Simulation summary

YScAlN3 (P3m1) / DFT-LDA (remark: doubtful: the gap is so narrow that the bands may be inverted) / electron effective mass 0.27 m_e
CsKLiP (No. 160) / r2SCAN+rVV10 (remark: doubtful: it relaxed to a cell whose proportions differ from the given one's by over 8%) / electron effective mass 0.17 m_e
Pb₂S₃Zn (No. 71) / TASK / electron effective mass 0.27 m_e
BaHSb (No. 160) / GGA-PBEsol (remark: doubtful: the gap is so narrow that the bands may be inverted) / electron effective mass 0.36 m_e
AlCaGaSe₄ (No. 40) / rev-vdW-DF2 / electron effective mass 0.43 m_e
InN₃ScY (No. 156) / GGA-PBEsol / electron effective mass 0.46 m_e
HfLa₂O₆Sr (No. 146) / rMGGAC / electron effective mass 0.72 m_e
CdZnAl4O8 (R3m) / DFT-LDA / electron effective mass 0.33 m_e
Bi2Si2O7 (C2/m) / mBEEF / electron effective mass 0.78 m_e
BaPbSSe (No. 160) / WC / electron effective mass 0.24 m_e
Ge₅Si₇ (No. 156) / GGA-PBEsol / electron effective mass 0.27 m_e
Mg₄N₆NbTa (No. 5) / r²SCAN / electron effective mass 0.64 m_e